Computed values

the gas-phase dissociative ionization e⁻ + TeMe(SH) → Te(SH) + CH3⁺ + 2 e⁻ was studied in CCSD(T)//ωB97X-D3(BJ) (remark: not checked against measurements), where its E_th (thermochemical, 0 K) equals 11.98 eV.